Calculated properties

1. C14 Al2Hf (P63/mmc), Hf_{Al} (q = 0) (site 1 of 2), 36-atom simulation cell: GGA-PBEsol N(E) within ~0.4 eV of EF 0.485 states/eV per atom
2. PdTeSe (P3m1), Br substituting for Se, 1 in 9: SCAN N(E) within ~0.4 eV of EF 0.417 states/eV per atom
3. h-zirconium ruthenium phosphide (P-62m): GGA-PBEsol N(E) within ~0.4 eV of EF 0.528 states/eV per atom
4. Ta3Nb2C5 (R-3m): GGA-PBEsol N(E) within ~0.4 eV of EF 0.330 states/eV per atom
5. NbS2Se2W (P3m1), V_{W} (q = 0), 24-atom simulation cell: PBE+D3(BJ) N(E) within ~0.4 eV of EF 0.658 states/eV per atom
6. Mo2NbS8W (P1): GGA-PBEsol (remark: doubtful) N(E) within ~0.4 eV of EF 0.227 states/eV per atom
7. fcc cobalt: GGA-PBEsol (remark: doubtful) N(E) within ~0.4 eV of EF 1.143 states/eV per atom
8. Hf3N5Zr2 (Immm), C_{N} (site 3 of 3), C doping level: 10%: GGA-PBEsol (remark: doubtful: the k-mesh, or the interpolation on it, may be too coarse) N(E) within ~0.4 eV of EF 0.283 states/eV per atom
9. HfRh3 (Pm-3m): GGA-PBEsol N(E) within ~0.4 eV of EF 0.886 states/eV per atom
10. B2 AuZn: r2SCAN meta-GGA N(E) within ~0.4 eV of EF 0.220 states/eV per atom
11. NbTi3O8 (Pmm2), neutral O vacancy (site 5 of 6), 24-atom cell: r2SCAN meta-GGA N(E) within ~0.4 eV of EF 0.424 states/eV per atom
12. Li7Mg (P-6m2), V_{Li} (q = 0) (site 3 of 3), 48-atom simulation cell: GGA-PBEsol N(E) within ~0.4 eV of EF 0.457 states/eV per atom
13. Pd2PtSi4Ti (Pm), Si_{Pt} (q = 0), 32-atom simulation cell: MS2 N(E) within ~0.4 eV of EF 0.400 states/eV per atom
14. WMo2ReS8 (Pmm2): r2SCAN+D3(BJ) N(E) within ~0.4 eV of EF 0.231 states/eV per atom
15. GeSb2Se2Te2 (R-3m), Se_{Te} (q = 0), 28-atom simulation cell: r2SCAN meta-GGA (remark: doubtful: the cells may differ in a second way, such as a distortion that only some of them made, so their differences needn't come from the stated change) N(E) within ~0.4 eV of EF 0.272 states/eV per atom
16. O12Sb3Sr5 (P-1): DFT-LDA N(E) within ~0.4 eV of EF 0.097 states/eV per atom